DFT results

One impact of a neutral 25 eV Kr atom on Si(100)-(2×1), with one Br on each dimer atom (incident along the normal, aimed at a point 0.1 Å from the highest Si atom, on a line that passes 0.77 Å from Br 2.1 Å above the top and 0.10 Å from Si at the top, slab at 0 K, depths below the host's highest atom, negative above it) was studied in r2SCAN molecular dynamics (remark: one trajectory, not a mean), where its potential energy gained by the system at time 59.9 fs equals 3.11 eV, its potential energy gained by the system at time 90.3 fs equals 7.15 eV, its potential energy gained by the system at time 215 fs equals 16.78 eV, its potential energy gained by the system at time 340.5 fs equals 12.46 eV, its potential energy gained by the system at time 424.5 fs equals 12.19 eV and its potential energy gained by the system at time 550.5 fs equals 10.05 eV.